First-principles data

crystal & symmetry & case & theory & result \\
\hline
Sr3WP4 & R3m & - & DFT-r2SCAN & calculated E$_g$^dir 1.55 eV \\
monoclinic Au$_2$Hf$_2$O$_5$ & P2$_1$/c, No. 14 & - & DFT-r2SCAN & magnetic moment per atom 0.00 μB per atom \\
antifluorite K2O & Fm-3m & - & DFT-r2SCAN & calculated E$_g$^dir 2.76 eV \\
rhombohedral TaNi$_4$CuZn$_3$Ga & R3m, No. 160 & - & DFT-r2SCAN & magnetic moment per atom 0.00 μB per atom \\
trigonal Mn$_2$NiAl$_3$ & P$\bar{3}$m1, No. 164 & double counting: fixed, bands: r2scan, kelvin: 600 & r2SCAN+DMFT at 600 K with a fixed double counting, paramagnetic & band gap of the paramagnetic state from DMFT 0.0 eV; largest long-lived local moment along one axis in paramagnetic DMFT 1.65 μ_B; maximum instantaneous local moment along a single axis (DMFT) 2.40 μ_B \\
monoclinic FeO(OH)·H$_2$O & P2$_1$/c, No. 14 & - & derived from the RPA on the spins' coupling (on r2SCAN+U's orbitals) & RPA stabilisation of the most favourable antiparallel state with respect to the ferromagnet 158 meV per magnetic atom \\
monoclinic AcS$_2$ & P2$_1$/c, No. 14 & - & DFT-r2SCAN & magnetic moment per atom 0.00 μB per atom \\
MnGe2 & P4/mmm & - & the learned potential PET-OMATPES, at its own relaxed structure and not DFT's & MLIP-relaxed volume 16.52 Å³/atom; MLFF-predicted E$_{form}$ after MLFF relaxation -0.006 eV atom⁻¹; ΔE$_{MLIP}$ vs. competing phases (all phases MLIP-relaxed) 152 meV per atom \\